Simulation summary

r²SCAN predicts that strontium tin nitride (Sr$_7$Sn$_3$N$_2$) [Cmmm, no. 65] has a permittivity at 633 nm (ε1) of 8.8 and a permittivity at 633 nm (ε2) of 11. r²SCAN gives the Sc-Pt-Al compound Sc$_3$Pt$_4$Al [P4/mmm, no. 123] a permittivity at 633 nm (ε1) of -6.2 and a permittivity at 633 nm (ε2) of 9.0.